otherwise H-covered Ge(110), reaction Si3H8(g) → SiH(SiH3)2* + H* (dissociative adsorption) at two bonded surface atoms (bare Ge and bare Ge), 1.36 nm² cell | HSE06-D3(BJ)//r²SCAN+rVV10 (remark: r2SCAN+rVV10 missed its lab check on barriers) | energy barrier measured from the adsorbed state 0.75 eV | apparent activation energy (TS relative to the separated reactants) -0.02 eV | reverse reaction barrier 2.05 eV | max(E_j − E_i) over all states i and later states j of the reaction path 0.75 eV
H/Al0.25Ga0.75N(0001), with the reaction site excluded from the H coverage, reaction CH3* + H* → CH4(g) (recombinative desorption) at two neighbouring top atoms (Ga-CH3 and Ga-H), 3/4 ML H, 1.04 nm² supercell | rev-vdW-DF2//r²SCAN+rVV10 (remark: r2SCAN+rVV10 missed its lab check on barriers; one random arrangement of the alloy) | barrier height 2.29 eV | activation energy of the reverse reaction starting from the adsorbed products 0.57 eV
clean Ge0.875Sn0.125(001)-(2×1) at the in-plane lattice constant of Ge (−1.9% strain), reaction AsH3(g) → AsH2* + H* (dissociative adsorption) at the two atoms of one dimer (bare Ge and bare Ge), in-plane supercell area 2.56 nm² | RPBE//r²SCAN+rVV10 (remark: r2SCAN+rVV10 missed its lab check on barriers; one random arrangement of the alloy) | energy barrier measured from the adsorbed state 0.74 eV | apparent activation energy (TS relative to the separated reactants) 0.55 eV | reverse reaction barrier 1.54 eV
bare (001) surface of monoclinic HfO2, etch step CF4(g) → CF3 (on 1 Hf and 1 O) + F (on 2 Hf) (CF4 breaking its C-F bond), 1.06 nm² slab cell | HSE06-D3(BJ)//r²SCAN+rVV10 (remark: not checked against measurements; the surface is metastable, as it has a lower form) | energy barrier from the adsorbed state 1.85 eV | energy of the transition state relative to the isolated reactants 1.61 eV | E_a,rev 4.42 eV | largest cumulative energy rise between any state and a later one on the reaction pathway 1.85 eV
non-crystalline SiCN hydrogenated to 39 at.% H (cell formula Si36N22C28H54), reaction Si-N + HBr → Si-Br + H-N of one molecule with one Si-N bond, at a representative 1.76 Å Si–N bond, attacked Si coordinated by 1 H, 1 N and 2 C, leaving N by 3 Si at 106° and 117° to the bond | r²SCAN+rVV10 (remark: barely checked against measurements; the glass is a bond-switching model; probably about 0.2 eV too low, to judge by coupled cluster on molecules; the highest of 2 saddles; next to no barrier is left with zero-point energy) | activation energy E_a from the lowest-energy pre-reaction state at the bond 0.01 eV
fluorine-covered α-cristobalite SiO2(101) at 4.9 F atoms/nm², etch step (*O)2SiF2 + CF2(g) → (*O)SiF2-CF2-*O (CF2 inserting into the Si-O back bond; once the site has reacted with 1 HF), A_cell = 1.63 nm² | HSE06-D3(BJ)//r²SCAN+rVV10 with a ωB97M-V cluster correction (remark: r2SCAN+rVV10 missed its lab check on barriers) | activation energy E_a with respect to the adsorbed reactant state 0.75 eV | E(TS) − E(separated reactants) 0.56 eV | activation energy of the reverse reaction 1.09 eV | overall forward barrier (maximum energy rise between any two states in reaction order) 0.75 eV
otherwise chlorine-terminated Si(001) 2x1 surface with rebonded SB-type steps, reaction Cl* + H* → HCl(g) (recombinative desorption) at two neighbouring rebonded atoms at a step's foot (Si-Cl and Ge-H), in-plane supercell area 4.73 nm² | r²SCAN+rVV10 (remark: this method missed its lab check on barriers; the saddle may be that of another motion) | barrier height 2.41 eV | activation energy of the reverse reaction starting from the adsorbed products 0.06 eV | overall activation energy, largest rise from any state to a later one, with desorption included 2.82 eV
Si(100)-(2×1) with H-Si-Si-H surface dimers (one H per dimer atom), reaction Si-H* + HfI4 → Si-I* + HfHI3, in-plane cell area 1.18 nm² | ωB97M-V//r²SCAN+rVV10 (remark: r2SCAN+rVV10 missed its lab check on barriers) | reaction barrier from the adsorbed state 1.05 eV | apparent barrier (transition state vs. separated reactants) 0.43 eV
bare Mo(110) slab, reaction SiPh(OMe)3 → SiPh(OMe)2* + OMe* (SiPh(OMe)3 = trimethoxy(phenyl)silane), in-plane cell area 1.12 nm² | RPBE//r²SCAN+rVV10 (remark: r2SCAN+rVV10 missed its lab check on barriers; crowded by its periodic images) | reaction barrier from the adsorbed state 0.64 eV | apparent barrier (transition state vs. separated reactants) -0.52 eV
amorphous Si3N4 with surface densities of 4.3 NH2 and 4.3 NH per nm², reaction N-H* + Ge2H6 → N-GeH2(GeH3)* + H2, in-plane cell area 1.16 nm² | HSE06-D3(BJ)//r²SCAN+rVV10 (remark: r2SCAN+rVV10 missed its lab check on barriers; its edge-sharing tetrahedra may be unusually reactive; one patch of a glass that a learned potential made; the slab has a lower form) | reaction barrier from the adsorbed state 1.90 eV | apparent barrier (transition state vs. separated reactants) 1.24 eV
4H-SiC(0001) with bilayer-height steps and H termination away from the reaction site, reaction H(g) + SiH3* → SiH2* + H2(g) (abstraction by a radical) at a surface C atom at a step's edge, next to an H-covered C atom, in-plane cell area 2.62 nm² | r²SCAN+rVV10 (remark: this method missed its lab check on barriers; no saddle was found) | ΔE‡ (from the start of the path) 0.00 eV
amorphous Al2O3 with 7.2 OH per nm², reaction C3H9OSi* + H2 → C3H10OSi + H* at a full inhibitor layer of (dimethylamino)trimethylsilane (bound by SiMe3(NMe2) + H* → SiC3H9* + C2H7N; 2.7 per nm²), 1.11 nm² cell | ωB97M-V//r²SCAN+rVV10 (remark: r2SCAN+rVV10 missed its lab check on layers' densities and losses; one patch of a glass that a learned potential made; the slab has a lower form) | reaction barrier from the adsorbed state 2.18 eV | apparent barrier (transition state vs. separated reactants) 2.05 eV | energy of the adsorbed products relative to the separated reactants 1.60 eV | reaction energy from the separated reactants to the separated products 2.03 eV | desorption energy of the gaseous by-product 0.43 eV